We ran r2SCAN on Mg8Ir2Au [C2/m, monoclinic] and found that its ratio of absorption cross-section to particle volume for a small sphere suspended in water at wavelengths of 400 to 700 nm is 17 μm²/μm³ and its ratio of absorption cross-section to particle volume for a small sphere suspended in water at wavelengths of 700 to 1350 nm is 4.8 μm²/μm³.
We ran r2SCAN on YRh3Ge2 [P6/mmm, hexagonal] and found that its ratio of absorption cross-section to particle volume for a small sphere suspended in water at wavelengths of 400 to 700 nm is 19 μm²/μm³ and its ratio of absorption cross-section to particle volume for a small sphere suspended in water at wavelengths of 700 to 1350 nm is 3.4 μm²/μm³.
When Hf2ZrGaN [Cmcm] is calculated with r2SCAN, the ratio of absorption cross-section to particle volume for a small sphere suspended in water at wavelengths of 400 to 700 nm is 15 μm²/μm³ and the ratio of absorption cross-section to particle volume for a small sphere suspended in water at wavelengths of 700 to 1350 nm is 6.5 μm²/μm³.
We ran r2SCAN on Ba2Pt4Zn3Ga [P-4m2, tetragonal] and found that its ratio of absorption cross-section to particle volume for a small sphere suspended in water at wavelengths of 400 to 700 nm is 22 μm²/μm³ and its ratio of absorption cross-section to particle volume for a small sphere suspended in water at wavelengths of 700 to 1350 nm is 5.3 μm²/μm³.
We ran r2SCAN on LaPdGa2 [Cmmm] and found that its ratio of absorption cross-section to particle volume for a small sphere suspended in water at wavelengths of 400 to 700 nm is 24 μm²/μm³ and its ratio of absorption cross-section to particle volume for a small sphere suspended in water at wavelengths of 700 to 1350 nm is 5.3 μm²/μm³.
We ran r2SCAN on Eu3Ga5 [Cmcm, orthorhombic] and found that its ratio of absorption cross-section to particle volume for a small sphere suspended in water at wavelengths of 400 to 700 nm is 12 μm²/μm³ and its ratio of absorption cross-section to particle volume for a small sphere suspended in water at wavelengths of 700 to 1350 nm is 5.1 μm²/μm³.
We ran r2SCAN+rVV10 on Ba2NiSb2 [C2/m, monoclinic] and found that its ratio of absorption cross-section to particle volume for a small sphere suspended in water at wavelengths of 400 to 700 nm is 18 μm²/μm³ and its ratio of absorption cross-section to particle volume for a small sphere suspended in water at wavelengths of 700 to 1350 nm is 6.3 μm²/μm³.
We ran r2SCAN on Sc3Ir4In [R-3m, rhombohedral] and found that its ratio of absorption cross-section to particle volume for a small sphere suspended in water at wavelengths of 400 to 700 nm is 19 μm²/μm³ and its ratio of absorption cross-section to particle volume for a small sphere suspended in water at wavelengths of 700 to 1350 nm is 4.5 μm²/μm³.
When Mo2RhPt5 [Amm2] is calculated with r2SCAN, the ratio of absorption cross-section to particle volume for a small sphere suspended in water at wavelengths of 400 to 700 nm is 6.8 μm²/μm³ and the ratio of absorption cross-section to particle volume for a small sphere suspended in water at wavelengths of 700 to 1350 nm is 2.8 μm²/μm³.
We ran r2SCAN on NbRhAuZn [P4mm, tetragonal] and found that its ratio of absorption cross-section to particle volume for a small sphere suspended in water at wavelengths of 400 to 700 nm is 15 μm²/μm³ and its ratio of absorption cross-section to particle volume for a small sphere suspended in water at wavelengths of 700 to 1350 nm is 3.8 μm²/μm³.
We ran r2SCAN+rVV10 on La4SbSe2S [Imma, orthorhombic] and found that its ratio of absorption cross-section to particle volume for a small sphere suspended in water at wavelengths of 400 to 700 nm is 15 μm²/μm³ and its ratio of absorption cross-section to particle volume for a small sphere suspended in water at wavelengths of 700 to 1350 nm is 24 μm²/μm³.
When Sc8Ag2Zn [C2/m] is calculated with r2SCAN, the ratio of absorption cross-section to particle volume for a small sphere suspended in water at wavelengths of 400 to 700 nm is 21 μm²/μm³ and the ratio of absorption cross-section to particle volume for a small sphere suspended in water at wavelengths of 700 to 1350 nm is 5.7 μm²/μm³.
When Y6C2Te3Se [C2/m] is calculated with r2SCAN, the ratio of absorption cross-section to particle volume for a small sphere suspended in water at wavelengths of 400 to 700 nm is 11 μm²/μm³ and the ratio of absorption cross-section to particle volume for a small sphere suspended in water at wavelengths of 700 to 1350 nm is 7.4 μm²/μm³.
When HfAgZn [P4/nmm, tetragonal] is calculated with r2SCAN, the ratio of absorption cross-section to particle volume for a small sphere suspended in water at wavelengths of 400 to 700 nm is 14 μm²/μm³ and the ratio of absorption cross-section to particle volume for a small sphere suspended in water at wavelengths of 700 to 1350 nm is 4.5 μm²/μm³.
When BaIrSn [P21/c] is calculated with r2SCAN, the ratio of absorption cross-section to particle volume for a small sphere suspended in water at wavelengths of 400 to 700 nm is 19 μm²/μm³ and the ratio of absorption cross-section to particle volume for a small sphere suspended in water at wavelengths of 700 to 1350 nm is 7.0 μm²/μm³.
We ran r2SCAN on TaNb2Au [P4mm, tetragonal] and found that its ratio of absorption cross-section to particle volume for a small sphere suspended in water at wavelengths of 400 to 700 nm is 13 μm²/μm³ and its ratio of absorption cross-section to particle volume for a small sphere suspended in water at wavelengths of 700 to 1350 nm is 4.0 μm²/μm³.
We ran r2SCAN+rVV10 on Sr4Pd2Bi5 [P2/m] and found that its ratio of absorption cross-section to particle volume for a small sphere suspended in water at wavelengths of 400 to 700 nm is 15 μm²/μm³ and its ratio of absorption cross-section to particle volume for a small sphere suspended in water at wavelengths of 700 to 1350 nm is 5.7 μm²/μm³.
We ran r2SCAN+rVV10 on Au3In2Bi2 [C2/m, monoclinic] and found that its ratio of absorption cross-section to particle volume for a small sphere suspended in water at wavelengths of 400 to 700 nm is 12 μm²/μm³ and its ratio of absorption cross-section to particle volume for a small sphere suspended in water at wavelengths of 700 to 1350 nm is 2.4 μm²/μm³.
When La3Y2Ir2 [C2/m, monoclinic] is calculated with r2SCAN, the ratio of absorption cross-section to particle volume for a small sphere suspended in water at wavelengths of 400 to 700 nm is 19 μm²/μm³ and the ratio of absorption cross-section to particle volume for a small sphere suspended in water at wavelengths of 700 to 1350 nm is 5.4 μm²/μm³.
When Ba3Zn2In2 [C2/m, monoclinic] is calculated with r2SCAN, the ratio of absorption cross-section to particle volume for a small sphere suspended in water at wavelengths of 400 to 700 nm is 27 μm²/μm³ and the ratio of absorption cross-section to particle volume for a small sphere suspended in water at wavelengths of 700 to 1350 nm is 6.2 μm²/μm³.
When Zr2Pt2Ag [P4/mbm, tetragonal] is calculated with r2SCAN, the ratio of absorption cross-section to particle volume for a small sphere suspended in water at wavelengths of 400 to 700 nm is 15 μm²/μm³ and the ratio of absorption cross-section to particle volume for a small sphere suspended in water at wavelengths of 700 to 1350 nm is 6.7 μm²/μm³.
We ran r2SCAN on Sr5CaAu6 [Immm] and found that its ratio of absorption cross-section to particle volume for a small sphere suspended in water at wavelengths of 400 to 700 nm is 36 μm²/μm³ and its ratio of absorption cross-section to particle volume for a small sphere suspended in water at wavelengths of 700 to 1350 nm is 8.8 μm²/μm³.
We ran r2SCAN on TaCoIr [P63/mmc, hexagonal] and found that its ratio of absorption cross-section to particle volume for a small sphere suspended in water at wavelengths of 400 to 700 nm is 7.6 μm²/μm³ and its ratio of absorption cross-section to particle volume for a small sphere suspended in water at wavelengths of 700 to 1350 nm is 3.1 μm²/μm³.
When AgMg5S6 [C2/m, monoclinic] is calculated with r2SCAN, the ratio of absorption cross-section to particle volume for a small sphere suspended in water at wavelengths of 400 to 700 nm is 5.4 μm²/μm³ and the ratio of absorption cross-section to particle volume for a small sphere suspended in water at wavelengths of 700 to 1350 nm is 9.9 μm²/μm³.
We ran r2SCAN on Y4PtZn3 [P4/mmm, tetragonal] and found that its ratio of absorption cross-section to particle volume for a small sphere suspended in water at wavelengths of 400 to 700 nm is 19 μm²/μm³ and its ratio of absorption cross-section to particle volume for a small sphere suspended in water at wavelengths of 700 to 1350 nm is 7.0 μm²/μm³.
When TiIr [Cmcm, orthorhombic] is calculated with r2SCAN, the ratio of absorption cross-section to particle volume for a small sphere suspended in water at wavelengths of 400 to 700 nm is 7.8 μm²/μm³ and the ratio of absorption cross-section to particle volume for a small sphere suspended in water at wavelengths of 700 to 1350 nm is 2.5 μm²/μm³.
We ran r2SCAN on Pd9SnSb2 [P4/mmm, tetragonal] and found that its ratio of absorption cross-section to particle volume for a small sphere suspended in water at wavelengths of 400 to 700 nm is 14 μm²/μm³ and its ratio of absorption cross-section to particle volume for a small sphere suspended in water at wavelengths of 700 to 1350 nm is 3.2 μm²/μm³.
We ran r2SCAN on BaMg6Al2 [P4/mmm] and found that its ratio of absorption cross-section to particle volume for a small sphere suspended in water at wavelengths of 400 to 700 nm is 12 μm²/μm³ and its ratio of absorption cross-section to particle volume for a small sphere suspended in water at wavelengths of 700 to 1350 nm is 3.4 μm²/μm³.
We ran r2SCAN on Sc4CuAg [F-43m, cubic] and found that its ratio of absorption cross-section to particle volume for a small sphere suspended in water at wavelengths of 400 to 700 nm is 21 μm²/μm³ and its ratio of absorption cross-section to particle volume for a small sphere suspended in water at wavelengths of 700 to 1350 nm is 5.3 μm²/μm³.
We ran r2SCAN on Ca2Cu5Au5 [Pmmm, orthorhombic] and found that its ratio of absorption cross-section to particle volume for a small sphere suspended in water at wavelengths of 400 to 700 nm is 27 μm²/μm³ and its ratio of absorption cross-section to particle volume for a small sphere suspended in water at wavelengths of 700 to 1350 nm is 4.1 μm²/μm³.
We ran r2SCAN on TiWAs4 [Cm, monoclinic] and found that its ratio of absorption cross-section to particle volume for a small sphere suspended in water at wavelengths of 400 to 700 nm is 7.5 μm²/μm³ and its ratio of absorption cross-section to particle volume for a small sphere suspended in water at wavelengths of 700 to 1350 nm is 2.6 μm²/μm³.
We ran r2SCAN on ScRhIn [P-62m, hexagonal] and found that its ratio of absorption cross-section to particle volume for a small sphere suspended in water at wavelengths of 400 to 700 nm is 13 μm²/μm³ and its ratio of absorption cross-section to particle volume for a small sphere suspended in water at wavelengths of 700 to 1350 nm is 7.2 μm²/μm³.